Compound & Space group & System & Theory & Result & experiment \\
\hline
hexagonal potassium holmium sulfide KHoS2 & P6_3/mmc & - & r2SCAN+rVV10 & crystal density 4.43 g/cm³ & - \\
double perovskite Sr2SmTaO6 & - & - & r2SCAN & crystal density 6.89 g/cm³; energy relative to competing phases -21 meV atom⁻¹ & - \\
monoclinic Li9Zn2P2F7 & Pm & - & r2SCAN & crystal density 3.07 g/cm³; energy relative to competing phases 30 meV atom⁻¹; cohesive energy (E_coh) 3.89 eV per atom & - \\
orthorhombic HI & Cmc2_1 & - & r2SCAN+D4 & crystal density 3.64 g/cm³ & HI (phase not stated): density 3.58 g/cm³ (corrected to 0 K) \\
RuSb3 & Im-3 & - & r2SCAN & crystal density 7.64 g/cm³; energy relative to competing phases 69 meV atom⁻¹; cohesive energy (E_coh) 3.63 eV per atom; electronic DOS g(E_F) 1.05 per eV per atom & - \\
ZrSb2 & P4/nmm & - & PBEsol & crystal density 7.79 g/cm³; electronic DOS g(E_F) 0.42 per eV per atom & - \\
cubic Ni-Hg compound NiHg & Pm-3m & - & r2SCAN & crystal density 14.31 g/cm³; energy relative to competing phases 234 meV atom⁻¹; cohesive energy (E_coh) 2.33 eV per atom; electronic DOS g(E_F) 0.58 per eV per atom & NiHg (AuCu (L1_0) type, P4/mmm): density 15.4 g/cm³ (X-ray density, X-ray diffraction) \\
trigonal Ti2CH3 & P-3m1 & - & r2SCAN & crystal density 4.38 g/cm³; energy relative to competing phases 188 meV atom⁻¹; cohesive energy (E_coh) 4.52 eV per atom; electronic DOS g(E_F) 0.33 per eV per atom & - \\
Ga3Al2P3S3 & Pmm2 & - & r2SCAN & crystal density 3.22 g/cm³; energy relative to competing phases 37 meV atom⁻¹; cohesive energy (E_coh) 3.97 eV per atom & - \\
orthorhombic Pt-Hg-In compound Pt6HgIn5 & Imm2 & - & r2SCAN+rVV10 & crystal density 13.26 g/cm³; energy relative to competing phases 30 meV atom⁻¹; cohesive energy (E_coh) 4.74 eV per atom; electronic DOS g(E_F) 0.28 per eV per atom & - \\
WOBrCl & C2/m & - & r2SCAN+rVV10 & crystal density 6.52 g/cm³; energy relative to competing phases 0 meV atom⁻¹; cohesive energy (E_coh) 4.86 eV per atom; electronic DOS g(E_F) 0.26 per eV per atom & - \\
tetragonal calcium gadolinium aluminum oxide CaGd2Al2O7 & I4/mmm & - & r2SCAN & crystal density 6.53 g/cm³; energy relative to competing phases 15 meV atom⁻¹; cohesive energy (E_coh) 6.60 eV per atom & - \\
cubic W-Al compound WAl2 & Fm-3m & - & HSE06 & crystal density 6.91 g/cm³ & - \\
tetragonal KMn2SbSe & I4mm & - & r2SCAN+rVV10 & crystal density 4.48 g/cm³; energy relative to competing phases -3 meV atom⁻¹; cohesive energy (E_coh) 3.42 eV per atom & - \\
orthorhombic yttrium lead silicide Y4Pb3Si & Amm2 & - & r2SCAN & crystal density 7.65 g/cm³; energy relative to competing phases 60 meV atom⁻¹; electronic DOS g(E_F) 0.54 per eV per atom & - \\
tetragonal Dy-Mg-Pb compound DyMgPb & I4/mmm & - & r2SCAN & crystal density 8.36 g/cm³; energy relative to competing phases -84 meV atom⁻¹; electronic DOS g(E_F) 0.31 per eV per atom & - \\
orthorhombic niobium telluride NbTe & Pmmn & spin-unpolarized & r2SCAN+rVV10 & crystal density 8.64 g/cm³; cohesive energy (E_coh) 4.82 eV per atom; electronic DOS g(E_F) 0.886 per eV per atom & - \\
ThPdBi & F-43m & - & r2SCAN+rVV10 & crystal density 11.35 g/cm³; energy relative to competing phases 132 meV atom⁻¹; cohesive energy (E_coh) 5.25 eV per atom; electronic DOS g(E_F) 0.77 per eV per atom & - \\
tetragonal ThGeSe & I4/mmm & - & r2SCAN & crystal density 8.76 g/cm³; energy relative to competing phases -97 meV atom⁻¹; cohesive energy (E_coh) 5.57 eV per atom; electronic DOS g(E_F) 0.16 per eV per atom & ThGeSe (P4/nmm): density 8.75 g/cm³ (experimental density) \\
FeB-type MnB & Pnma & - & r2SCAN & crystal density 6.56 g/cm³; energy relative to competing phases -81 meV atom⁻¹; cohesive energy (E_coh) 5.18 eV per atom; electronic DOS g(E_F) 0.19 per eV per atom & density 6.32 g/cm³ (X-ray) \\
olivine-type Mg2SiSe4 & - & - & r2SCAN+rVV10 & crystal density 4.03 g/cm³; energy relative to competing phases -26 meV atom⁻¹; cohesive energy (E_coh) 3.83 eV per atom & - \\
tetragonal strontium aluminum silicide Sr2AlSi2 & I4/mmm & - & PBEsol & crystal density 3.08 g/cm³; electronic DOS g(E_F) 0.54 per eV per atom & - \\
hexagonal RhBO3 & P6_3/m & - & r2SCAN & crystal density 5.23 g/cm³; energy relative to competing phases 170 meV atom⁻¹; cohesive energy (E_coh) 5.62 eV per atom & - \\
tetragonal Tm-Ir-Hg compound Tm4IrHg3 & P4/mmm & - & r2SCAN & crystal density 13.42 g/cm³; energy relative to competing phases 16 meV atom⁻¹; electronic DOS g(E_F) 0.53 per eV per atom & - \\